First-principles data

BaGa2SiIn (Fmm2, orthorhombic) by WC (remark: doubtful: it includes the strain energy of another functional's geometry) => BaGa3In–BaSi3In mixing energy (I4mm endmembers as reference) -13.36 meV atom⁻¹